Relaxed structures from a DFT study of the etch step (*Ge)(*GeH)(*Si)Si(OH) + HCl(g) → (*GeH)(*Si)SiCl(OH) + *GeH (HCl breaking the Si-Ge back bond) on Si0.5Ge0.5(100), with OH on each dimer's Si and H on its Ge, on alternate sides of the row

They can include metastable forms, forms that only their symmetry keeps from distorting, and reference structures, such as a clean host or a free molecule. Many lattices were held, and may come from another functional. Learned potentials proposed many of the starting structures, and made any amorphous part.

A slab (1 Cl, 28 Ge, 25 H, 4 O and 28 Si atoms), relaxed in r2SCAN+rVV10 with the first 32 atoms held:
86
Lattice="11.0667 0 0 0 11.0667 0 0 0 25" pbc="T T F"
H 3.598 0.842 6.015
H 9.121 0.841 6.005
H 4.704 1.916 6.021
H 10.257 1.954 6.036
H 0.807 3.582 6.037
H 6.372 3.599 6.016
H 1.93 4.685 6.029
H 7.483 4.721 6.046
H 9.133 6.326 6.044
H 3.584 6.371 6
H 4.724 7.489 6.036
H 10.237 7.505 6.044
H 0.831 9.102 6.049
H 6.342 9.119 6.042
H 1.928 10.234 6.016
H 7.467 10.225 6.018
Ge 2.767 0 6.959
Ge 8.3 0 6.959
Si 0 2.767 6.959
Ge 5.533 2.767 6.959
Ge 2.767 5.533 6.959
Si 8.3 5.533 6.959
Si 0 8.3 6.959
Si 5.533 8.3 6.959
Si 1.383 1.383 8.343
Ge 6.917 1.383 8.343
Si 4.15 4.15 8.343
Ge 9.683 4.15 8.343
Si 1.383 6.917 8.343
Si 6.917 6.917 8.343
Ge 4.15 9.683 8.343
Ge 9.683 9.683 8.343
Si 2.722 2.809 9.674
Si 0.05 5.517 9.705
Ge 5.539 5.528 9.726
Ge 2.756 8.275 9.746
Si 8.256 8.302 9.69
Si 5.546 11.051 9.721
Ge 0.002 0.041 9.764
Ge 8.333 2.739 9.794
Ge 4.113 1.39 10.998
Ge 9.665 6.904 11
Si 1.364 4.13 11.131
Si 6.936 4.16 11.076
Si 1.402 9.699 11.067
Si 9.719 1.393 11.232
Ge 4.168 6.915 11.226
Ge 6.905 9.667 11.172
Ge 5.53 2.779 12.392
Si 8.273 5.546 12.374
Ge 11.055 8.33 12.387
Si 2.771 11.05 12.371
Si 0.041 2.759 12.571
Ge 2.731 5.487 12.616
Si 5.542 8.302 12.647
Ge 8.342 11.057 12.642
Si 1.452 1.287 13.82
Si 4.085 9.759 13.845
Ge 6.832 1.424 13.95
Ge 9.638 4.223 13.853
Si 6.977 6.837 13.863
Ge 1.312 6.99 13.943
Si 9.77 9.613 13.94
Ge 4.213 4.087 13.976
Si 5.001 0.424 15.13
Si 10.536 6.05 15.113
Ge 8.788 7.779 15.141
Si 0.49 10.61 15.095
Ge 3.26 2.163 15.151
Ge 7.771 3.328 15.167
Si 6.048 5.085 15.158
Ge 2.266 8.891 15.151
O 0.006 -0.001 16.616
H 2.818 2.483 16.601
H 8.193 2.989 16.621
H 8.386 8.125 16.591
H 2.669 8.542 16.601
O 5.358 10.921 16.644
O 5.727 5.498 16.722
O 11.034 5.622 16.668
H 4.798 5.617 16.966
H 0.654 0.469 17.15
H 5.86 0.433 17.226
H 10.364 5.276 17.268
H 1.516 5.564 17.312
Cl 2.667 5.482 17.96

A slab (1 Cl, 28 Ge, 25 H, 4 O and 28 Si atoms), relaxed in r2SCAN+rVV10 with the first 32 atoms held:
86
Lattice="11.0667 0 0 0 11.0667 0 0 0 25" pbc="T T F"
H 3.598 0.842 6.015
H 9.121 0.841 6.005
H 4.704 1.916 6.021
H 10.257 1.954 6.036
H 0.807 3.582 6.037
H 6.372 3.599 6.016
H 1.93 4.685 6.029
H 7.483 4.721 6.046
H 9.133 6.326 6.044
H 3.584 6.371 6
H 4.724 7.489 6.036
H 10.237 7.505 6.044
H 0.831 9.102 6.049
H 6.342 9.119 6.042
H 1.928 10.234 6.016
H 7.467 10.225 6.018
Ge 2.767 0 6.959
Ge 8.3 0 6.959
Si 0 2.767 6.959
Ge 5.533 2.767 6.959
Ge 2.767 5.533 6.959
Si 8.3 5.533 6.959
Si 0 8.3 6.959
Si 5.533 8.3 6.959
Si 1.383 1.383 8.343
Ge 6.917 1.383 8.343
Si 4.15 4.15 8.343
Ge 9.683 4.15 8.343
Si 1.383 6.917 8.343
Si 6.917 6.917 8.343
Ge 4.15 9.683 8.343
Ge 9.683 9.683 8.343
Si 2.724 2.806 9.667
Si 0.023 5.528 9.7
Ge 5.537 5.536 9.73
Ge 2.768 8.278 9.745
Si 8.256 8.294 9.701
Si 5.557 11.024 9.722
Ge 0.002 0.044 9.766
Ge 8.331 2.756 9.791
Ge 4.12 1.367 10.971
Ge 9.642 6.897 11.037
Si 1.334 4.131 11.089
Si 6.945 4.186 11.083
Si 1.414 9.701 11.059
Si 9.718 1.414 11.221
Ge 4.174 6.921 11.239
Ge 6.903 9.633 11.207
Ge 5.542 2.765 12.335
Ge 0.008 8.333 12.376
Si 2.785 11.05 12.37
Ge 2.662 5.507 12.548
Si 8.257 5.541 12.454
Ge 8.339 0.017 12.618
Si 0.048 2.775 12.565
Si 5.545 8.261 12.732
Si 1.477 1.313 13.809
Ge 4.103 4.024 13.791
Ge 6.816 1.445 13.927
Ge 9.686 4.243 13.888
Si 9.825 9.693 13.877
Si 4.09 9.772 13.867
Si 7.042 6.852 14.02
Ge 1.318 7 13.955
H 5.094 4.982 14.48
Si 5.002 0.452 15.135
Ge 3.267 2.196 15.149
Ge 8.903 7.904 15.109
Si 0.515 10.651 15.078
Ge 7.92 3.185 15.232
Si 10.564 6.094 15.176
Ge 2.265 8.909 15.154
Si 6.832 5.271 15.856
H 8.51 8.338 16.544
O 11.061 0.026 16.592
H 2.821 2.584 16.578
H 8.478 2.624 16.565
H 2.659 8.564 16.606
O 10.951 5.671 16.725
O 5.38 10.973 16.654
O 8.005 5.661 16.991
H 0.6 0.556 17.119
Cl 5.122 5.335 17.053
H 5.873 0.506 17.222
H 10.16 5.429 17.227
H 7.798 6.42 17.549

A slab (1 Cl, 28 Ge, 25 H, 4 O and 28 Si atoms), relaxed in r2SCAN+rVV10 with the first 32 atoms held:
86
Lattice="11.0667 0 0 0 11.0667 0 0 0 25" pbc="T T F"
H 3.598 0.842 6.015
H 9.121 0.841 6.005
H 4.704 1.916 6.021
H 10.257 1.954 6.036
H 0.807 3.582 6.037
H 6.372 3.599 6.016
H 1.93 4.685 6.029
H 7.483 4.721 6.046
H 9.133 6.326 6.044
H 3.584 6.371 6
H 4.724 7.489 6.036
H 10.237 7.505 6.044
H 0.831 9.102 6.049
H 6.342 9.119 6.042
H 1.928 10.234 6.016
H 7.467 10.225 6.018
Ge 2.767 0 6.959
Ge 8.3 0 6.959
Si 0 2.767 6.959
Ge 5.533 2.767 6.959
Ge 2.767 5.533 6.959
Si 8.3 5.533 6.959
Si 0 8.3 6.959
Si 5.533 8.3 6.959
Si 1.383 1.383 8.343
Ge 6.917 1.383 8.343
Si 4.15 4.15 8.343
Ge 9.683 4.15 8.343
Si 1.383 6.917 8.343
Si 6.917 6.917 8.343
Ge 4.15 9.683 8.343
Ge 9.683 9.683 8.343
Si 2.72 2.811 9.674
Si 0.051 5.516 9.704
Ge 5.538 5.528 9.728
Ge 2.753 8.277 9.746
Si 8.256 8.303 9.689
Si 5.546 11.052 9.719
Ge 0.002 0.043 9.766
Ge 8.335 2.738 9.794
Ge 4.111 1.389 10.995
Ge 9.665 6.903 10.995
Si 1.361 4.128 11.134
Si 6.939 4.16 11.076
Si 1.398 9.698 11.07
Si 9.721 1.398 11.236
Ge 4.163 6.916 11.224
Ge 6.907 9.673 11.17
Ge 5.533 2.775 12.387
Si 8.289 5.537 12.372
Ge 11.052 8.324 12.389
Si 2.768 11.053 12.372
Si 0.037 2.766 12.583
Ge 2.72 5.494 12.616
Si 5.536 8.309 12.636
Ge 8.344 11.061 12.643
Si 1.447 1.285 13.824
Si 6.987 6.85 13.833
Si 4.085 9.762 13.843
Ge 9.651 4.242 13.879
Si 9.766 9.61 13.938
Ge 6.834 1.429 13.952
Ge 4.197 4.073 13.963
Ge 1.298 6.984 13.953
Si 5.008 0.421 15.128
Si 6.045 5.087 15.085
Ge 8.792 7.771 15.141
Ge 2.267 8.887 15.144
Si 0.488 10.602 15.097
Ge 3.26 2.153 15.156
Ge 7.774 3.333 15.169
Si 10.544 6.05 15.187
H 2.828 2.489 16.604
H 8.149 3.009 16.636
O 5.552 5.571 16.627
H 8.342 8.139 16.575
H 2.678 8.546 16.594
O 5.37 10.913 16.642
O 11.059 11.04 16.618
O 10.874 5.649 16.75
H 0.74 5.577 17.002
H 6.138 6.179 17.095
H 5.888 0.42 17.215
H 0.623 0.457 17.161
H 4.019 5.518 17.302
Cl 2.878 5.48 17.975

A slab (1 Cl, 28 Ge, 25 H, 4 O and 28 Si atoms), relaxed in r2SCAN+rVV10 with the first 32 atoms held:
86
Lattice="11.0667 0 0 0 11.0667 0 0 0 25" pbc="T T F"
H 3.598 0.842 6.015
H 9.121 0.841 6.005
H 4.704 1.916 6.021
H 10.257 1.954 6.036
H 0.807 3.582 6.037
H 6.372 3.599 6.016
H 1.93 4.685 6.029
H 7.483 4.721 6.046
H 9.133 6.326 6.044
H 3.584 6.371 6
H 4.724 7.489 6.036
H 10.237 7.505 6.044
H 0.831 9.102 6.049
H 6.342 9.119 6.042
H 1.928 10.234 6.016
H 7.467 10.225 6.018
Ge 2.767 0 6.959
Ge 8.3 0 6.959
Si 0 2.767 6.959
Ge 5.533 2.767 6.959
Ge 2.767 5.533 6.959
Si 8.3 5.533 6.959
Si 0 8.3 6.959
Si 5.533 8.3 6.959
Si 1.383 1.383 8.343
Ge 6.917 1.383 8.343
Si 4.15 4.15 8.343
Ge 9.683 4.15 8.343
Si 1.383 6.917 8.343
Si 6.917 6.917 8.343
Ge 4.15 9.683 8.343
Ge 9.683 9.683 8.343
Si 2.721 2.811 9.674
Si 0.051 5.516 9.704
Ge 5.54 5.527 9.727
Ge 2.755 8.276 9.746
Si 8.256 8.302 9.69
Si 5.546 11.051 9.718
Ge 0.002 0.042 9.766
Ge 8.335 2.738 9.793
Ge 4.112 1.389 10.994
Ge 9.666 6.904 10.996
Si 1.362 4.129 11.133
Si 6.94 4.16 11.076
Si 1.399 9.698 11.069
Si 9.721 1.397 11.235
Ge 4.166 6.914 11.224
Ge 6.906 9.671 11.17
Ge 5.535 2.773 12.385
Si 8.29 5.537 12.373
Ge 11.055 8.324 12.388
Si 2.771 11.05 12.37
Si 0.038 2.764 12.58
Ge 2.723 5.493 12.617
Si 5.538 8.307 12.637
Ge 8.344 11.059 12.641
Si 1.448 1.284 13.819
Si 6.99 6.85 13.836
Si 4.085 9.759 13.844
Ge 9.653 4.239 13.878
Si 9.768 9.609 13.936
Ge 6.835 1.426 13.951
Ge 4.2 4.072 13.961
Ge 1.298 6.982 13.951
Si 5.006 0.42 15.127
Si 6.048 5.084 15.085
Ge 8.797 7.77 15.143
Ge 2.265 8.886 15.145
Si 0.488 10.604 15.095
Ge 3.26 2.153 15.15
Ge 7.776 3.329 15.169
Si 10.547 6.046 15.186
H 2.826 2.483 16.6
H 8.148 3.005 16.636
O 5.55 5.561 16.628
H 8.344 8.141 16.576
H 2.672 8.545 16.595
O 5.364 10.921 16.645
O 11.06 11.052 16.613
O 10.881 5.639 16.747
H 0.748 5.563 16.992
H 0.605 0.516 17.133
H 6.136 6.156 17.11
H 5.871 0.436 17.218
H 4.022 5.492 17.284
Cl 2.875 5.427 17.948
